HfGe2SiO8 (Pmmm) / DFT-PBEsol / volume per atom 9.9 Å³ per atom